Computed values

Q: What does DFT-r2SCAN give for M'-type dysprosium tantalate?
A: The shear modulus is 79 GPa and the Young's modulus is 204 GPa.
In experiments on DyTaO4 (phase not stated), the Young's modulus is 135.45 GPa.

Q: What does DFT-r2SCAN give for TlTiTaSe<sub>4</sub> (space group P3m1)?
A: The formation energy is -1.0 eV/atom.

Task: estimate the DFT-r2SCAN result for LaGaTeO<sub>6</sub> (space group P312).
Answer: density 5.96 g/cm³, energy above competing phases -32 meV/atom and cohesive energy 5.14 eV/atom

Task: estimate the DFT-r2SCAN result for BaAlBS4 (space group I222).
Answer: density 3.05 g/cm³, energy above competing phases 51 meV/atom and cohesive energy 4.77 eV/atom

Q: What does DFT-r2SCAN give for Li<sub>2</sub>AuIn<sub>2</sub> (space group I4<sub>1</sub>/amd)?
A: The volume is 21 Å³/atom.

Task: estimate the DFT-r2SCAN result for K2Ca(SO4)2 (space group R-3m).
Answer: magnetic moment 0.0 μB/atom

Q: What does DFT-r2SCAN give for Ba<sub>2</sub>CuPO (space group P6<sub>3</sub>/mmc)?
A: The volume is 22 Å³/atom.

Q: What does DD-r2SCANH give for BeScON (space group P3m1)?
A: The excess of the least direct gap over the band gap by DD-r2SCANH is 1.01 eV.

Q: What does DFT-r2SCAN give for cubic BaOsO<sub>3</sub>?
A: The magnetic moment is 0.0 μB/atom.

Q: What does DFT-HSE06 give for chalcopyrite zinc silicon arsenide?
A: The magnetic moment is 0.0 μB/atom.

Task: estimate the r2SCAN+rVV10 result for Cd<sub>2</sub>AuAlTe<sub>4</sub> (space group I-42m).
Answer: formation energy -0.4 eV/atom

Task: estimate the r2SCAN+rVV10 result for PbGaI<sub>5</sub> (space group I-4).
Answer: formation energy -0.6 eV/atom

Q: What does DFT-r2SCAN give for NaAg<sub>3</sub>Se<sub>2</sub> (space group P-3m1)?
A: The calculated least direct gap is 1.90 eV.

Task: estimate the r2SCAN+rVV10 result for Li<sub>3</sub>Bi<sub>3</sub>Se<sub>2</sub>S<sub>4</sub> (space group C2/m).
Answer: formation energy -0.8 eV/atom

Q: What does DFT-HSE06 give for Pb<sub>3</sub>Ta<sub>4</sub>O<sub>13</sub> (space group R3m)?
A: The volume is 15 Å³/atom.

Task: estimate the DFT-HSE06 result for Pd3CdTl2 (space group P6/mmm).
Answer: magnetic moment 0.0 μB/atom

Q: What does DFT-r2SCAN give for NiAsP (space group Cc)?
A: The formation energy is -0.3 eV/atom.

Task: estimate the GW (G₀W₀@r2SCAN) result for trigonal potassium hexafluorogermanate (start: r²SCAN).
Answer: calculated band gap 11.5 eV

Task: estimate the DFT-r2SCAN result for Cs5TaCu2P4 (space group P21/c).
Answer: magnetic moment 0.0 μB/atom

Task: estimate the DFT-r2SCAN result for scandium oxyiodide (space group C2/m).
Answer: electronic permittivity 4.69

Q: What does r2SCAN+rVV10 give for V2Ga4Ge (space group P4/mbm)?
A: The largest atomic moment is 1.48 μB, the magnetisation is 0.00 T, the size of the spin polarisation at Fermi level is 0.0 % and the lead of parallel spins over the best other order is -57 meV per magnetic atom.

Task: estimate the r2SCAN+rVV10 result for K2TiGeSe4 (space group Fddd).
Answer: calculated least direct gap 2.00 eV

Task: estimate the DFT-r2SCAN result for LuInS<sub>2</sub> (space group R-3m).
Answer: electron effective mass 0.86 m_e

Q: What does r2SCAN+D4 with independent particles and r2SCAN+D4's gap give for tungsten disulfide (space group R-3m)?
A: The electronic permittivity by independent particles is 11.00 and the spread of the onset of absorption between polarisations is 0.80 eV.
Experiment gives WS2 (3R, R3m) an electronic permittivity of 6.8 (along c, from reflectance at 0.83 um, at liquid-nitrogen temperature).

Task: estimate the DFT-r2SCAN result for Li2CdSb (space group Fm-3m).
Answer: density 5.32 g/cm³, cohesive energy 2.13 eV/atom and states at Fermi level 0.24 per eV per atom

Task: estimate the r2SCAN+rVV10 result for Ca<sub>4</sub>In<sub>2</sub>N (space group I4<sub>1</sub>/amd).
Answer: width of the hyperbolic range of photon energy 0.17 eV, chroma C* 4, lightness L* 74, redness a* 4, yellowness b* 2 and least plasma energy over polarisations 1.49 eV

Q: What does DFT-r2SCAN give for half-Heusler YNiBi (space group F-43m)?
A: The magnetic moment is 0.0 μB/atom.

Task: estimate the r2SCAN+D4 result for GaNbCl<sub>7</sub> (space group Immm).
Answer: calculated band gap 1.5 eV

Task: estimate the DFT-r2SCAN result for KGeSiH (space group P-3m1).
Answer: formation energy -0.2 eV/atom

Task: estimate the DFT-r2SCAN result for half-Heusler TaIrGe.
Answer: formation energy -0.7 eV/atom

Q: What does DFT-r2SCAN give for MoReGa<sub>5</sub>Ge (space group Cmmm)?
A: The lowest plasma frequency of any direction is 1.93 eV, the highest plasma frequency of any direction is 2.27 eV, the Fermi velocity is 2.67 10⁵ m/s, the resistivity times mean free path is 31.0 10⁻¹⁶ Ω m², the resistivity times mean free path, along the best axis is 28.0 10⁻¹⁶ Ω m² and the resistivity times mean free path, along the worst axis is 36.7 10⁻¹⁶ Ω m².

Task: estimate the DFT-r2SCAN result for Hf<sub>3</sub>Rh<sub>3</sub>Ge<sub>2</sub>As (space group P-62m).
Answer: magnetic moment 0.0 μB/atom